TASK predicts that a neutral missing O atom (v(O)) (site 3 of 3) in thallium(I) metaphosphate (TlPO3) (P21/c, no. 14) (cell size N_atoms = 40) has a calculated widest gap near the Fermi level of 5.689 eV and a calculated gap between filled and empty levels of 5.689 eV.
DD-RSH-CAM predicts that Y-site Hf (Hf(Y)) in YCuO3 (Pnma, no. 62) (site fraction 1/8) (remark: doubtful) has a calculated widest gap near the Fermi level of 1.882 eV.
WC gives Ge-site Cu (Cu(Ge)) in indium digermanate (In2Ge2O7) (Fd-3m, no. 227) (site fraction 1/8) a calculated widest gap near the Fermi level of 0.272 eV and a calculated gap between filled and empty levels of 0.120 eV. When undoped In2Ge2O7 (C2/m) is measured, the band gap is 4.43 eV.
HSE predicts that Al-site Si (Si(Al)) in SrAl2Te4 (Cccm, no. 66) (site fraction 1/8) has a calculated widest gap near the Fermi level of 1.341 eV and a calculated gap between filled and empty levels of 0.000 eV.
PBEsol+D3(BJ) predicts that Br-site I (I(Br)) in Ba2P7Br (P21/m, no. 11) (site fraction 1/4) has a calculated widest gap near the Fermi level of 1.579 eV and a calculated gap between filled and empty levels of 1.579 eV.
HSE predicts that Ca-site Mn (Mn(Ca)) in calcium wolframate (CaWO4) (I41/a, no. 88) (doped with 12.5% manganese) has a calculated widest gap near the Fermi level of 5.464 eV, a calculated gap between filled and empty levels of 5.464 eV, a net spin moment of the cell of 5 μB and a largest spin moment on one atom of 4.610 μB.
HSE predicts that a neutral Cd vacancy (site 2 of 2) in Mg3Cd2Zn3O8 (Pm) (32-atom cell) (remark: doubtful) has a calculated widest gap near the Fermi level of 1.254 eV.
LDA predicts that lithium yttrium double tungstate (LiYW2O8) (P2/c, no. 13) has a calculated widest gap near the Fermi level of 3.506 eV and a calculated gap between filled and empty levels of 3.506 eV.
MN12-SX gives N-site P (P(N)) (next to 2 In, 3 Sc and 1 Y) in Y3Sc2InN6 (Cm, no. 8) (site fraction 1/12) a calculated widest gap near the Fermi level of 1.561 eV and a calculated gap between filled and empty levels of 1.561 eV.
HISS gives a neutral missing O atom (v(O)) (next to 1 Cr) in Ba2CaCr2O6 (I4/mmm, no. 139) (cell size N_atoms = 44) a calculated widest gap near the Fermi level of 1.641 eV, a calculated gap between filled and empty levels of 0.139 eV, a net spin moment of the cell of 24 μB and a largest spin moment on one atom of 3.056 μB.
RS-DDH gives a neutral Cd vacancy (site 3 of 6) in Cd2SeTe (Pmm2) (24-atom cell) (remark: doubtful: the cell, or its vacuum, may be too small for this result) a calculated widest gap near the Fermi level of 1.611 eV and a calculated gap between filled and empty levels of 1.611 eV.
DD-r²SCANH gives KBiSTe (R3m) a calculated widest gap near the Fermi level of 2.229 eV and a calculated gap between filled and empty levels of 2.229 eV.
GGA-PBEsol gives neutral Ga on the Al site (Ga(Al)) in Ga2AlAs3 (P21, no. 4) (cell size N_atoms = 72) a calculated widest gap near the Fermi level of 0.855 eV and a calculated gap between filled and empty levels of 0.855 eV.
HSE gives Te-site P (P(Te)) in Li8N2Te (I41md, no. 109) (site fraction 1/4) a calculated widest gap near the Fermi level of 3.233 eV and a calculated gap between filled and empty levels of 0.000 eV.
HSE gives In-site Hf (Hf(In)) in wurtzite indium mononitride (site fraction 1/18) a calculated widest gap near the Fermi level of 0.796 eV and a calculated gap between filled and empty levels of 0.000 eV. Experimentally, undoped InN (P63mc) has a band gap of 0.7 eV (300 K, direct).
RS-DDH gives MnPdO4 (C2/m, no. 12) (remark: not the ground state) a calculated widest gap near the Fermi level of 2.238 eV, a calculated gap between filled and empty levels of 2.238 eV and a largest spin moment on one atom of 2.778 μB.
HISS gives Sr4AuN2I (R-3m, no. 166) a calculated widest gap near the Fermi level of 1.514 eV and a calculated gap between filled and empty levels of 1.514 eV.
HSE predicts that a neutral O interstitial defect (O(i)) in Mg2AgF5 (Cmcm, no. 63) (cell size N_atoms = 48) (remark: doubtful) has a calculated widest gap near the Fermi level of 2.546 eV, a calculated gap between filled and empty levels of 2.546 eV, a net spin moment of the cell of 2 μB and a largest spin moment on one atom of 1.226 μB.
GGA-PBEsol predicts that Sn-site Bi (Bi(Sn)) in HfSnPt2S8 (Cm, no. 8) (site fraction 1/4) has a calculated widest gap near the Fermi level of 0.450 eV and a calculated gap between filled and empty levels of 0.123 eV.
r²SCAN predicts that zinc fluorotitanate (ZnTiF6) (Fm-3m, no. 225) has a calculated widest gap near the Fermi level of 4.688 eV and a calculated gap between filled and empty levels of 4.688 eV.
HSE predicts that neutral P on the Al site (P(Al)) (site 3 of 5) in InGaAl5P7 (R3m, no. 160) (cell size N_atoms = 42) has a calculated widest gap near the Fermi level of 0.636 eV and a calculated gap between filled and empty levels of 0.288 eV.
TASK predicts that a neutral Cu interstitial defect (Cu(i)) in anhydrous magnesium oxalate (MgC2O4) (P21/c, no. 14) (cell size N_atoms = 28) has a calculated widest gap near the Fermi level of 2.706 eV and a calculated gap between filled and empty levels of 0.000 eV.
HSE predicts that a neutral Al vacancy (site 1 of 4) in In4Al4P5Sb3 (Pm) (64-atom cell) has a calculated widest gap near the Fermi level of 0.720 eV and a calculated gap between filled and empty levels of 0.000 eV.
DD-r²SCANH gives BaYAgTe3 (Cmcm) a calculated widest gap near the Fermi level of 1.776 eV and a calculated gap between filled and empty levels of 1.776 eV.
GW (G₀W₀@r²SCAN) predicts that alpha-stannous sulfide has a calculated widest gap near the Fermi level of 1.326 eV and a calculated gap between filled and empty levels of 1.326 eV. In the lab, SnS (Pnma) shows a band gap of 1.09 eV (orthorhombic, 300 K, direct).
SOGGA11-X predicts that a neutral missing Cu atom (v(Cu)) in CsLiCu2Br4 (I222, no. 23) (cell size N_atoms = 32) (remark: doubtful) has a calculated widest gap near the Fermi level of 3.229 eV, a calculated gap between filled and empty levels of 3.229 eV and a net spin moment of the cell of 1 μB.
ωB97X predicts that KAgCdSe2 (P-1) has a calculated widest gap near the Fermi level of 6.933 eV and a calculated gap between filled and empty levels of 6.933 eV.
HSE predicts that P-site Ge (Ge(P)) in KAu2PSe4 (I222, no. 23) (site fraction 1/4) has a calculated widest gap near the Fermi level of 1.236 eV and a calculated gap between filled and empty levels of 0.000 eV.
r²SCAN predicts that Fr2PdSe2 (Immm, no. 71) has a calculated widest gap near the Fermi level of 1.010 eV and a calculated gap between filled and empty levels of 1.010 eV.
PBEsol+D3 gives Te-site Br (Br(Te)) in InBiTe (Pnma, no. 62) (site fraction 1/8) a calculated widest gap near the Fermi level of 0.252 eV and a calculated gap between filled and empty levels of 0.000 eV.
HSE gives Sb substituting for Ti in CaPd3Ti4O12 (Im-3) (1 in 8) a calculated widest gap near the Fermi level of 2.070 eV and a calculated gap between filled and empty levels of 0.000 eV.
HSE predicts that Ga3Al11ZnP6As9 (Cm, no. 8) has a calculated widest gap near the Fermi level of 2.052 eV and a calculated gap between filled and empty levels of 0.000 eV.